* oxidation in aqueous solution of the Si-Si bond in SiH-Si at a corner atom of a ten-silicon-atom cage capped with H, mimicking a (111) face, by ClO⁻ ions, stepwise oxidation mechanism, 3 additional explicit waters, etchant concentration 1 mol/L: LC-ωPBE-D3(BJ)/SMD//B3LYP-D4 (remark: this method missed its lab check; the change with temperature is unreliable; only the oxidant's O transfer was searched, and its Cl transfer may be much faster) log10 of the reaction rate per bond in 1/s from the Eyring equation at 80 °C with 1 M etchant -1.9
* reaction Cu(hfac)(cod)(g) + 11/6 [AlH(CH3)2]3(g) → CuAl2(s) + AlH2(hfac)(g) + 5/2 Al(CH3)3(g) + cod(g) + 7/2 CH4(g), cod: 1,5-cyclooctadiene, hfac: hexafluoroacetylacetonate: r²SCAN+rVV10//rev-vdW-DF2 (remark: this method missed its lab check, putting depositions too far uphill) reaction energy (electronic) -1.39 eV, Gibbs free energy change at 200 °C for gaseous reactants and products each at 1 bar -4.66 eV, Gibbs free energy change at 300 °C for gaseous reactants and products each at 1 bar -5.34 eV, Gibbs free energy change at 400 °C for gaseous reactants and products each at 1 bar -5.99 eV
* reaction NH3(a) + I(a) → NH2(a) + HI(a) on Al-terminated (110) D0₂₃-ZrAl3: optB88-vdW//rev-vdW-DF2 (remark: the same calculation in rev-vdW-DF2 missed its lab check) energy barrier measured from the isolated adsorbed reactants 1.89 eV
* hydroxylated monoclinic HfO2(001), with 7.6 bridging OH per nm², surface Hf atom (bonded to 6 O, and to F of the adsorbate; 1.2 Å below the adsorbate-free surface's top heavy atom) beside intact adsorbed hexafluoroacetylacetone (enol), coverage 0.95 per nm²: r²SCAN+rVV10 (remark: at best metastable, as a reacted form is lower) d_min(Hf–O) 2.04 Å, longest Hf–O bond length 2.20 Å, surface–adsorbate Hf–F bond length 2.47 Å
* Ta_4 on clean rutile TiO2(110), lowest total energy among the structures sampled, no cluster-surface reaction: r²SCAN+rVV10 (remark: this method missed its lab check; rests on an intact structure that is metastable against reacting with the surface; depends on the slab's thickness) energy released per atom when isolated adatoms aggregate into the cluster (positive if exothermic) 1.23 eV, energy required to detach a single atom from the cluster onto the bare surface as an isolated adatom 2.69 eV, formation energy per metal atom (reference: bulk metal) 1.57 eV, average binding energy per atom of the supported cluster, free-atom reference (positive = bound) 6.73 eV, energy to split into supported clusters of 2 and 2 atoms 1.41 eV
* Co monomer at an A step (square microfacet) on Ir(111): GGA-PBEsol energy at the lower step edge relative to the terrace -1.226 eV
* GaP (F-43m, cubic), Ga-site Mg in the core of the 30° Ga-core Shockley partial, Burgers vector 1/6⟨112⟩, line along ⟨110⟩, glide plane (111), core structure: glide set, with its core atoms paired along the line, one defect per 15.4 Å of line: r²SCAN (remark: this method missed its lab check in Si; includes the potential of a charged line, which depends on the cell) dislocation binding energy for a Fermi level 0.42 eV above the valence band maximum, positive if attractive 0.85 eV, dislocation binding energy for a Fermi level 1.47 eV above the valence band maximum, positive if attractive 0.24 eV
* gaseous Pt(CO)2(OH2), name: aquadicarbonylplatinum: G0W0@ωB97X-D3(BJ)//ωB97X-D3(BJ) (remark: not checked against measurements) binding energy of occupied level 7, counted from the highest, with levels of like energy grouped 15.7 eV, binding energy of occupied level 8, counted from the highest, with levels of like energy grouped 15.8 eV, binding energy of occupied level 9, counted from the highest, with levels of like energy grouped 16.8 eV, binding energy of occupied level 10, counted from the highest, with levels of like energy grouped 18.8 eV, binding energy of occupied level 11, counted from the highest, with levels of like energy grouped 19.2 eV, binding energy of occupied level 12, counted from the highest, with levels of like energy grouped 19.7 eV
* Bi on Ru's site in amorphous Ru70Ta30, mean over sites: PBEsol on r²SCAN geometries (remark: not checked against measurements; a learned potential made the glass) site-substitution energy against elemental bulk Bi and Ru 1.85 eV
* a-InGaZnO (In:Ga:Zn = 2:3:1), In atom (bonded to 5 O; 3.75 Å from the defect) at interstitial H (charge +1; as a hydroxyl; nearest metals Ga at 2.4 Å, Ga at 2.5 Å, In at 2.7 Å, Ga at 2.9 Å and Ga at 3.0 Å): HSE06 on r²SCAN geometries (remark: such values missed their lab check, which had only other elements; a learned potential made the glass) C_Q(¹¹⁵In) -208 MHz
* gaseous SbEt, name: ethylantimony: binary-encounter-Bethe (BEB) theory on Hartree-Fock orbitals with an ωB97M-V threshold (remark: this method missed its lab check) peak total electron-impact ionisation cross-section 10.9 Å²
* reaction SiH4* → SiH3* + H* on Si-terminated CoSi2(111) precovered with 2.7 Me-amd per nm², 1.49 nm² cell, Me-amd: N,N'-dimethylacetamidinate: RPBE//rev-vdW-DF2 (remark: not checked against measurements; the layer rearranges into a lower form than its reference; the layer has a lower arrangement that the search missed) ΔE_rxn (species adsorbed separately) -0.92 eV
* breakdown of COOH already adsorbed on Si/Ti-terminated Ti5Si3(0001) into CO* and OH*: rev-vdW-DF2 (remark: the program warned about an electronic state) C-O separation at the saddle point for the dissociating bond 1.80 Å, ν_imag of the transition state (magnitude, slab frozen) 357 1/cm, q_Bader(ads) at the TS -1.39 e, ZPE correction to the forward barrier -0.05 eV
* Si(100)-(2×1), with one Br on each dimer atom, surface Br atom (bonded to Mo of the adsorbate; 2.5 Å above the adsorbate-free surface's top heavy atom) beside reacted MoO2Cl2 (turned into BrCl2MoO2 (with Br from the slab, on Si)), coverage 0.85 per nm²: HSE06 ΔSCF on r²SCAN+rVV10 geometries (remark: its lab check passed, but had no case like this; other products may be lower; less sure, as electrons probably drifted into a level that the hole pulls down) Br 3d5/2 core ionization energy (relative to the vacuum level of the surface with no adsorbate, calibrated using one experimental peak) 74.35 eV
* clean NiAl(110), ordered monolayer of the thiol C6H6S (R-SH → RS* + ½ H2, R = phenyl), molecular coverage 4.33 nm⁻², 2 per periodic cell: BEEF-vdW on rev-vdW-DF2 geometries (remark: not checked against measurements) ΔE_rxn per molecule (vs uncoated surface + gas, negative if favourable) -1.02 eV, work function of the bare surface 4.89 eV
* wurtzite AlN, Zr(Al)–C(N) pair, charge +1, spin 1/2, about C3v symmetry, nucleus: Al with 4 N at 1.89 Å, 4.26 Å from the atom with the most spin, mean of 6 alike: r²SCAN on HSE06 geometries (remark: the isotropic part lacks core polarization) ²⁷Al Fermi contact coupling A_iso 0.22 MHz, ²⁷Al anisotropic hyperfine constant b (A∥ = a + 2b) 0.58 MHz
* oxygen-deficient ferroelectric o-phase HfO2 (Pca2_1), uncompensated, O-site vacancy fraction 1.56%, sharing the in-plane lattice of the polar phase's (001) film at 0% biaxial strain, in the orientation where its own energy is lowest, Hf32O63 computational cell: r²SCAN+rVV10 effective coordination of Hf atoms 6.7, average bond length l_av of Hf 2.130 Å, effective coordination of O atoms 3.4, average bond length l_av of O 2.129 Å
* adsorbate-free Ta(110) surface, ordered monolayer of the thiol C11H25NS (R-SH → RS* + ½ H2, R = 11-aminoundecyl), molecular coverage 3.72 nm⁻², 2 per periodic cell: optB88-vdW on rev-vdW-DF2 geometries (remark: not checked against measurements) ΔE_rxn per molecule (vs uncoated surface + gas, negative if favourable) -4.04 eV
* complex of Ru_Mo and a nearby H adatom in unsupported monolayer 2H-MoS2: HSE (remark: a hybrid suits the metal reservoir poorly; not checked against measurements) formation energy when neutral (from hcp Ru, H2 gas and bcc Mo) 3.06 eV
* a-InGaZnO (In:Ga:Zn = 3:2:1), O atom (neighbours Zn at 1.94 Å (which has 4 O), In at 2.09 Å (5 O), In at 2.10 Å (5 O)), undefected host, quenched structure no. 2, broadening width 1 eV, energies corrected to reproduce the experimental peak in ZnO: r²SCAN with a full core hole (remark: not checked against measurements; a learned potential made the glass) cross section at the 1st of 4 maxima in the O K-edge NEXAFS spectrum 1.05 Mb, maximum cross-section σ_max of O K-edge absorption peak 2 of 4 0.72 Mb, O K-edge NEXAFS cross section at the 3rd of 4 maxima 0.65 Mb, oxygen K-edge X-ray absorption cross section at peak 4 of 4 0.37 Mb
* solid C16H41N3Si3 (SMILES CC(C)N=C(N(C(C)C)[Si](C)(C)C)N([Si](C)(C)C)[Si](C)(C)C), molecular crystal in the P-1 structure, primitive cell of 2 formula units: r²SCAN-D4//rev-vdW-DF2 (remark: the same calculation in rev-vdW-DF2 missed its lab check on differences between like compounds; melting and decomposition are ignored) log₁₀(P_sat/Pa) at 25 °C -0.4, log₁₀(P_sat/Pa) at 100 °C 3.0, log₁₀(P_sat/Pa) at 150 °C 4.5, log₁₀(P_sat/Pa) at 200 °C 5.8, temperature at which the vapour pressure of the solid reaches 1 Torr 351 K
* Ga vacancy near the Al2SiO5/GaN(0001) interface, 0.8 Å into the GaN from interface 1, the Ga face, (0001), of GaN against Al2SiO5, at a site bonded to 3 N + 1 O, Fermi level at the VBM of GaN, against α-Ga: HSE (remark: one site in one model; the defect moves or rebonds away from this site; includes a wider rearrangement of the stack; not converged with the cell's size; a hybrid's energy for a metal is a doubtful reference; not checked against measurements) E_form(q = +4) 3.29 eV, E_form(q = +3) 3.37 eV, E_form(q = +2) 4.86 eV
* third transition state in the aqueous cleavage of the B-N bond of B(NH2)2-NHB(NH2)2 (a cluster model of boron nitride) by water (helped by H3PO4), 3 further explicit waters, etchant at 1 mol/L, associative path; at this point: H transfer: ωB97M-V/SMD//B3LYP-D4 B(central)–N(leaving) Wiberg index 0.80, IAO charge on the central B atom 0.79 e, q_IAO(leaving N) -0.80 e
* a-InGaZnO (In:Ga:Zn = 1:1:2), O atom (bonded to 2 Ga and 1 Zn; 3.72 Å from the defect) at interstitial H (charge +1; as a hydroxyl; nearest metals Zn at 2.4 Å, Zn at 2.6 Å, Zn at 2.8 Å, Ga at 2.9 Å and In at 3.0 Å): HSE06 on r²SCAN geometries (remark: such values missed their lab check; a learned potential made the glass; includes a lasting rearrangement of the glass) NQCC C_Q for ¹⁷O 4.84 MHz
* amorphous ternary oxide containing indium and gallium in a mole ratio of 1 to 1, In atom (bonded to 5 O; to 6 O without the defect; 2.63 Å from the defect) at an O vacancy (charge 0; the missing O was bonded to 3 In and 1 Ga; nearest metals Ga at 1.6 Å, In at 2.1 Å, In at 2.3 Å, In at 2.6 Å and In at 3.2 Å): LAK on r²SCAN geometries (remark: such values missed their lab check, which had only other elements; a learned potential made the glass) C_Q(¹¹⁵In) 224 MHz
* zinc-blende CdTe, V(Cd), total magnetic moment 1 μB for q = -1 and 0 μB for q = -2: HSE (remark: one charge is never the lowest (negative U)) generalized coordinate change ΔQ, charge states -1/-2 5.85 amu^½ Å, largest shift in atomic position between the relaxed -1 and -2 charge states 0.28 Å
* reaction TiCpCl3* → Ti(cyclo[CCHCHCHCH])Cl3* + H* on Al-terminated Al3Ti(110) precovered with 17.1 Al per nm², supercell area of 1.4 nm²: optB88-vdW//rev-vdW-DF2 (remark: the same calculation in rev-vdW-DF2 missed its lab check on clean surfaces' barriers; the surface itself rearranges; the barrier may be too low, as DFT didn't follow the whole path; DFT didn't follow the whole path) transition-state energy relative to the gas-phase reactant -0.10 eV, ΔE_a,app (covered − clean), with gas-phase reference states -0.17 eV
* gaseous ZrOF2, name: difluorooxozirconium: binary-encounter-Bethe (BEB) theory on Hartree-Fock orbitals with an ωB97M-V threshold (remark: not checked against measurements) Maxwellian EII rate coefficient at kT_e = 2 eV 6.1e-17 m³/s, Maxwellian EII rate coefficient at kT_e = 3 eV 6.7e-16 m³/s, Maxwellian EII rate coefficient at kT_e = 5 eV 5.6e-15 m³/s
* interstitial H in a non-crystalline In-Sn-Zn mixed oxide (In:Sn:Zn = 1:1:1 by moles of metal): HISS (remark: a learned potential made the glass; not checked against measurements; some of its traps are shallow in r2SCAN, and may ionise in a larger cell) site-to-site spread (1σ) in the energy of an OH group next to two trapped electrons, referenced to the hydride, for charge state -1 0.87 eV
* NbB2 (P6/mmm, hexagonal), vacancy-assisted K migration, substitutional on the Nb site, paired with V_Nb: r²SCAN (remark: not checked against measurements; the ideal crystal is unstable in this method) solute–vacancy binding enthalpy at 0 K (positive when the pair is bound) 0.03 eV
* bare (010) surface of α-MoO3, recoil ejection of O from the surface, single recoil event of 10.34 eV, O knocked outward at 0° to the surface normal, starting 1.95 Å below the highest atom, 2 O-Mo bonds to the substrate, 1.29 nm² supercell at 0 K: r²SCAN molecular dynamics out-of-plane kinetic energy of the oxygen atom at 4.88 fs 9.60 eV, out-of-plane kinetic energy of the oxygen atom at 10.13 fs 7.41 eV, out-of-plane kinetic energy of the oxygen atom at 15.29 fs 4.79 eV, out-of-plane kinetic energy of the oxygen atom at 22.89 fs 3.30 eV, out-of-plane kinetic energy of the oxygen atom at 32.34 fs 1.93 eV, out-of-plane kinetic energy of the oxygen atom at 44.76 fs 1.00 eV
* ordered Ga0.875Al0.125As (F-43m, cubic), Ag(i), atomically ordered alloy: DD-RSH-CAM (remark: a lower state may be missing; this method missed its lab check) highest stable charge state 1 e, lowest stable charge state 0.00 e